Calculated properties

| Formula | System | Theory | Remark | s-like net spin within the atom's PAW radius [electrons] | p spin population ρp inside the atom's PAW sphere [electrons] |
|---|---|---|---|---|---|
| InGaZnO₄ (amorphous) | O atom (neighbours Zn at 2.07 Å (which has 5 O), In at 2.09 Å (4 O), In at 2.12 Å (5 O), Zn at 2.13 Å (4 O); 2.48 Å from the defect) at an O vacancy holding one H (charge 0; as H on metal; the missing O was bonded to 2 In and 1 Zn; nearest metals In at 2.0 Å, In at 2.0 Å, Zn at 2.2 Å, Ga at 2.9 Å and Ga at 3.0 Å) | DFT (r2SCAN) | a learned potential made the glass; it may ionize in a larger cell; this form is never the stable one in HSE06 | 0.003 | 0.052 |